Relaxed structures from a DFT study of an adlayer of iPr-amd on Al-terminated NiAl(100)

They can include metastable forms and reference structures, such as a clean host or a free molecule. Learned potentials proposed many of the starting structures, and made any amorphous part.

A slab (Al72C32H68N8Ni54), relaxed in rev-vdW-DF2 with the first 72 atoms held:
234
Lattice="12.2214 0 0 0 12.2214 0 0 0 27.5" pbc="T T F"
Al 2.037 0 6
Al 6.111 0 6
Al 10.184 0 6
Al 0 2.037 6
Al 4.074 2.037 6
Al 8.148 2.037 6
Al 2.037 4.074 6
Al 6.111 4.074 6
Al 10.184 4.074 6
Al 0 6.111 6
Al 4.074 6.111 6
Al 8.148 6.111 6
Al 2.037 8.148 6
Al 6.111 8.148 6
Al 10.184 8.148 6
Al 0 10.184 6
Al 4.074 10.184 6
Al 8.148 10.184 6
Ni 0 0 7.44
Ni 4.074 0 7.44
Ni 8.148 0 7.44
Ni 2.037 2.037 7.44
Ni 6.111 2.037 7.44
Ni 10.184 2.037 7.44
Ni 0 4.074 7.44
Ni 4.074 4.074 7.44
Ni 8.148 4.074 7.44
Ni 2.037 6.111 7.44
Ni 6.111 6.111 7.44
Ni 10.184 6.111 7.44
Ni 0 8.148 7.44
Ni 4.074 8.148 7.44
Ni 8.148 8.148 7.44
Ni 2.037 10.184 7.44
Ni 6.111 10.184 7.44
Ni 10.184 10.184 7.44
Al 2.037 0 8.881
Al 6.111 0 8.881
Al 10.184 0 8.881
Al 0 2.037 8.881
Al 4.074 2.037 8.881
Al 8.148 2.037 8.881
Al 2.037 4.074 8.881
Al 6.111 4.074 8.881
Al 10.184 4.074 8.881
Al 0 6.111 8.881
Al 4.074 6.111 8.881
Al 8.148 6.111 8.881
Al 2.037 8.148 8.881
Al 6.111 8.148 8.881
Al 10.184 8.148 8.881
Al 0 10.184 8.881
Al 4.074 10.184 8.881
Al 8.148 10.184 8.881
Ni 0 0 10.321
Ni 4.074 0 10.321
Ni 8.148 0 10.321
Ni 2.037 2.037 10.321
Ni 6.111 2.037 10.321
Ni 10.184 2.037 10.321
Ni 0 4.074 10.321
Ni 4.074 4.074 10.321
Ni 8.148 4.074 10.321
Ni 2.037 6.111 10.321
Ni 6.111 6.111 10.321
Ni 10.184 6.111 10.321
Ni 0 8.148 10.321
Ni 4.074 8.148 10.321
Ni 8.148 8.148 10.321
Ni 2.037 10.184 10.321
Ni 6.111 10.184 10.321
Ni 10.184 10.184 10.321
Al 6.099 0.016 11.729
Al 2.065 8.14 11.714
Al 6.155 8.106 11.744
Al 10.198 8.134 11.748
Al 4.022 10.206 11.715
Al 8.126 10.18 11.721
Al 1.995 0.05 11.809
Al 10.214 0.055 11.805
Al 4.053 2.041 11.786
Al 8.18 2.101 11.798
Al 12.203 2.053 11.831
Al 1.985 4.028 11.81
Al 6.125 4.088 11.801
Al 12.19 6.044 11.791
Al 4.099 6.111 11.751
Al 8.203 6.066 11.816
Al 12.209 10.19 11.76
Al 10.179 4.059 11.875
Ni 0.098 8.032 13.127
Ni 5.973 10.165 13.1
Ni 8.169 0.079 13.192
Ni 6.179 2.033 13.188
Ni 3.961 4.108 13.216
Ni 4.147 8.215 13.172
Ni 10.05 10.287 13.234
Ni 2.035 6.038 13.26
Ni 6.28 6.086 13.307
Ni 8.228 8.071 13.274
Ni 2.048 10.255 13.287
Ni 4.003 12.185 13.264
Ni 0.009 12.189 13.398
Ni 2.037 2.061 13.521
Ni 10.072 2.109 13.535
Ni 12.174 4.101 13.483
Ni 10.167 6 13.499
Ni 8.179 4.142 13.568
Al 2.102 8.143 14.402
Al 10.3 8.176 14.419
Al 12.159 10.081 14.449
Al 7.959 10.222 14.408
Al 6.088 12.19 14.443
Al 4.163 2.061 14.539
Al 4.143 6.167 14.463
Al 6.176 8.148 14.5
Al 12.173 2.008 14.562
Al 6.016 4.068 14.587
Al 4.099 10.168 14.639
Al 0.058 6.156 14.713
Al 8.023 2.013 14.777
Al 2.111 12.173 14.793
Al 10.048 12.203 14.77
Al 2.083 4.166 14.868
Al 10.129 4.082 15.026
Al 8.217 6.182 14.997
H 9.135 9.232 16.064
N 7.652 1.364 16.612
H 0.137 3.649 16.562
N 0.443 6.415 16.622
H 11.054 7.653 16.575
H 5.652 8.92 16.611
H 12.204 9.56 16.649
N 4.026 10.141 16.598
H 12.01 12.075 16.616
H 11.571 2.022 16.672
H 6.312 2.906 16.748
N 2.429 11.812 16.748
N 9.326 11.928 16.693
H 4.483 6.977 16.773
N 2.012 4.705 16.911
H 3.003 7.89 16.885
H 5.231 0.275 16.957
H 1.481 8.757 17.011
H 10.805 10.565 16.958
H 1.599 1.389 17.066
H 4.392 1.809 17.065
H 4.639 4.129 17.052
N 9.906 4.218 17.112
N 8.488 6.108 17.108
C 9.045 9.488 17.131
C 8.208 0.279 17.169
C 11.94 2.901 17.235
H 5.906 5.766 17.195
C 11.916 7.506 17.267
H 7.232 7.721 17.26
C 3.991 7.78 17.344
C 0.439 8.825 17.337
C 4.778 9.084 17.286
C 3.101 10.801 17.3
C 6.545 2.015 17.369
C 1.363 5.785 17.363
H 7.98 9.573 17.351
C 9.835 10.735 17.43
C 5.228 1.231 17.498
H 2.597 2.836 17.517
C 1.592 0.432 17.611
H 6.696 11.17 17.558
C 0.191 12.123 17.637
H 9.456 8.634 17.672
C 9.145 5.13 17.75
H 0.499 2.561 17.91
C 2.687 3.852 17.932
C 7.538 6.91 17.941
C 10.803 3.461 18.028
C 4.145 4.181 18.033
H 0.208 11.119 18.052
H 9.936 1.481 18.156
C 6.327 6.045 18.168
C 7.388 11.76 18.182
H 11.757 0.506 18.258
H 4.257 5.189 18.432
H 3.874 7.443 18.376
H 0.406 9.233 18.354
H 7.841 3.279 18.47
H 4.98 1.026 18.554
C 11.307 7.149 18.62
H 10.267 7.458 18.631
C 7.057 2.562 18.696
H 4.627 3.49 18.731
H 11.246 4.181 18.743
H 6.576 5.117 18.689
C 1.698 6.377 18.724
H 1.596 7.462 18.698
H 6.435 9.245 18.672
C 5.373 9.466 18.659
C 2.781 10.333 18.712
H 6.783 0.165 18.83
C 10.268 2.267 18.842
H 11.337 6.069 18.77
H 5.581 6.574 18.769
H 2.958 9.261 18.803
H 7.939 11.075 18.813
H 1.732 10.501 18.94
H 5.27 10.533 18.875
H 2.727 6.157 18.991
C 10.082 10.847 18.964
C 1.999 0.742 19.054
H 3.057 1.009 19.168
H 7.949 8.67 19.232
H 11.053 10.399 19.217
H 6.268 3.074 19.26
C 9.06 5.034 19.281
C 7.957 7.581 19.297
H 10.087 11.881 19.329
H 1.386 1.59 19.363
H 7.479 1.793 19.355
H 11.114 1.884 19.436
C 2.171 3.794 19.396
H 1.079 3.738 19.504
H 1.055 6.007 19.526
H 11.802 7.635 19.472
H 4.918 8.907 19.489
H 3.374 10.836 19.482
H 9.461 2.445 19.552
H 9.218 4.025 19.634
H 9.342 10.287 19.553
H 8.094 5.343 19.669
H 8.938 7.326 19.685
H 9.82 5.644 19.777
H 1.755 12.172 19.767
H 2.612 2.906 19.852
H 2.531 4.623 20.008
H 7.234 7.301 20.079

A slab (Al72C32H68N8Ni54), relaxed in rev-vdW-DF2 with the first 72 atoms held:
234
Lattice="12.2214 0 0 0 12.2214 0 0 0 27.5" pbc="T T F"
Al 2.037 0 6
Al 6.111 0 6
Al 10.184 0 6
Al 0 2.037 6
Al 4.074 2.037 6
Al 8.148 2.037 6
Al 2.037 4.074 6
Al 6.111 4.074 6
Al 10.184 4.074 6
Al 0 6.111 6
Al 4.074 6.111 6
Al 8.148 6.111 6
Al 2.037 8.148 6
Al 6.111 8.148 6
Al 10.184 8.148 6
Al 0 10.184 6
Al 4.074 10.184 6
Al 8.148 10.184 6
Ni 0 0 7.44
Ni 4.074 0 7.44
Ni 8.148 0 7.44
Ni 2.037 2.037 7.44
Ni 6.111 2.037 7.44
Ni 10.184 2.037 7.44
Ni 0 4.074 7.44
Ni 4.074 4.074 7.44
Ni 8.148 4.074 7.44
Ni 2.037 6.111 7.44
Ni 6.111 6.111 7.44
Ni 10.184 6.111 7.44
Ni 0 8.148 7.44
Ni 4.074 8.148 7.44
Ni 8.148 8.148 7.44
Ni 2.037 10.184 7.44
Ni 6.111 10.184 7.44
Ni 10.184 10.184 7.44
Al 2.037 0 8.881
Al 6.111 0 8.881
Al 10.184 0 8.881
Al 0 2.037 8.881
Al 4.074 2.037 8.881
Al 8.148 2.037 8.881
Al 2.037 4.074 8.881
Al 6.111 4.074 8.881
Al 10.184 4.074 8.881
Al 0 6.111 8.881
Al 4.074 6.111 8.881
Al 8.148 6.111 8.881
Al 2.037 8.148 8.881
Al 6.111 8.148 8.881
Al 10.184 8.148 8.881
Al 0 10.184 8.881
Al 4.074 10.184 8.881
Al 8.148 10.184 8.881
Ni 0 0 10.321
Ni 4.074 0 10.321
Ni 8.148 0 10.321
Ni 2.037 2.037 10.321
Ni 6.111 2.037 10.321
Ni 10.184 2.037 10.321
Ni 0 4.074 10.321
Ni 4.074 4.074 10.321
Ni 8.148 4.074 10.321
Ni 2.037 6.111 10.321
Ni 6.111 6.111 10.321
Ni 10.184 6.111 10.321
Ni 0 8.148 10.321
Ni 4.074 8.148 10.321
Ni 8.148 8.148 10.321
Ni 2.037 10.184 10.321
Ni 6.111 10.184 10.321
Ni 10.184 10.184 10.321
Al 6.103 0.009 11.735
Al 4.098 6.109 11.743
Al 6.153 8.101 11.726
Al 10.192 8.134 11.748
Al 2.061 8.154 11.709
Al 4.025 10.216 11.722
Al 8.132 10.176 11.714
Al 10.232 0.047 11.796
Al 2.006 0.052 11.82
Al 4.062 2.035 11.802
Al 12.217 2.046 11.818
Al 8.175 2.089 11.791
Al 1.992 4.022 11.801
Al 6.122 4.065 11.804
Al 8.185 6.062 11.808
Al 12.181 6.069 11.777
Al -0.001 10.206 11.773
Al 10.169 4.071 11.857
Ni 0.086 8.077 13.122
Ni 5.984 10.134 13.113
Ni 8.207 0.064 13.191
Ni 6.205 2.005 13.228
Ni 3.971 4.114 13.206
Ni 2.015 6.062 13.196
Ni 4.141 8.208 13.152
Ni 10.089 10.276 13.213
Ni 6.242 6.047 13.298
Ni 8.223 8.036 13.279
Ni 2.049 10.275 13.305
Ni 4.005 12.2 13.304
Ni 12.154 4.126 13.424
Ni 0.055 12.204 13.447
Ni 2.068 2.02 13.54
Ni 10.115 2.088 13.456
Ni 8.157 4.12 13.541
Ni 10.124 6.041 13.479
Al 2.102 8.136 14.398
Al 6.174 8.106 14.443
Al 10.277 8.206 14.436
Al 8.009 10.195 14.38
Al 6.124 12.148 14.437
Al 12.192 2.038 14.538
Al 4.103 6.167 14.466
Al 12.182 10.1 14.497
Al 4.176 2.075 14.575
Al 6.014 4.05 14.616
Al 4.083 10.157 14.607
Al 0.032 6.19 14.677
Al 10.122 12.181 14.746
Al 8.101 1.976 14.766
Al 2.042 4.194 14.781
Al 10.137 4.09 14.931
Al 2.134 12.166 14.919
Al 8.184 6.142 15.016
H 0.218 3.2 16.274
H 5.689 8.828 16.325
H 11.385 8.058 16.432
H 11.31 1.732 16.502
N 4.046 10.005 16.537
N 0.52 6.556 16.557
H 9.488 8.721 16.582
H 8.159 9.895 16.57
N 7.9 1.401 16.665
H 6.453 2.853 16.705
N 9.571 11.969 16.706
N 1.889 4.684 16.791
H 10.942 10.47 16.794
H 5.644 0.158 16.899
H 1.822 8.769 16.889
H 0.448 9.838 16.87
N 2.583 11.764 16.913
H 4.626 1.591 17.038
C 11.88 2.556 16.973
N 10.014 4.195 16.976
H 4.896 6.858 17.033
H 3.319 7.599 16.952
H 4.526 4.058 17.055
N 8.524 6.029 17.142
C 4.944 9.024 17.138
C 9.05 9.566 17.142
H 2.531 2.81 17.228
C 12.136 7.744 17.188
C 8.508 0.367 17.255
C 1.351 5.811 17.291
H 1.893 1.361 17.399
C 6.744 2.007 17.366
H 7.129 7.502 17.396
C 4.294 7.679 17.446
C 0.846 8.932 17.363
C 3.273 10.711 17.364
C 10.03 10.712 17.368
C 5.521 1.099 17.463
H 12.214 12.076 17.534
H 0.382 2.103 17.636
H 6.084 5.238 17.577
C 9.333 5.113 17.696
C 10.962 3.405 17.796
C 2.518 3.768 17.771
C 2.027 0.428 17.953
C 3.973 4.102 18.009
C 7.559 6.734 18.058
H 8.682 9.161 18.084
H 6.841 9.351 18.087
H 5.742 10.704 18.241
H 11.62 4.138 18.284
C 5.802 9.613 18.257
H 10.225 1.466 18.427
H 4.1 5.1 18.43
H 10.335 7.806 18.362
H 0.991 9.168 18.423
C 0.656 12.196 18.401
H 5.295 0.851 18.506
H 7.839 3.42 18.515
C 6.471 5.763 18.457
C 11.354 7.43 18.458
H 4.168 7.51 18.525
H 11.296 6.352 18.584
H 8.009 10.988 18.611
C 8 12.074 18.588
C 7.093 2.65 18.7
H 4.417 3.384 18.709
C 1.717 6.309 18.685
H 1.854 7.391 18.664
H 6.984 0.162 18.8
H 3.127 9.139 18.825
C 3.16 10.23 18.811
C 10.406 2.449 18.873
C 10.424 10.735 18.87
H 0.697 11.246 18.934
H 5.661 6.284 18.979
H 11.294 10.087 19.016
H 0.209 0.702 19.09
H 3.343 1.763 19.113
H 6.202 3.123 19.124
C 1.762 3.567 19.116
H 2.638 5.866 19.057
C 2.924 0.759 19.18
H 1.41 2.543 19.244
H 0.882 4.2 19.214
H 6.865 5.031 19.163
C 9.514 5.135 19.219
H 10.681 11.73 19.239
H 3.77 0.093 19.303
H 5.521 9.256 19.258
H 2.262 10.597 19.302
H 8.636 0.208 19.409
H 9.492 2.77 19.365
H 0.939 6.11 19.428
C 7.93 7.44 19.406
H 11.797 7.861 19.369
H 4.001 10.524 19.442
H 7.48 1.958 19.455
H 8.899 7.942 19.463
H 9.631 10.338 19.517
H 10.428 4.652 19.559
H 9.566 6.151 19.578
H 7.165 8.197 19.594
H 11.174 2.329 19.657
H 8.682 4.647 19.743
H 2.416 3.789 19.974
H 2.336 0.704 20.11
H 7.863 6.744 20.251
